Simulation summary

Formula  Space group  System  Method  Remark  Theoretical widest gap near the Fermi level [eV]
Zn$_6$SSe$_5$  P3m1, trigonal  neutral V$_{Zn}$ (site 3 of 6), calculated in a cell of 48 atoms  DFT (PBEsol)  doubtful  1.310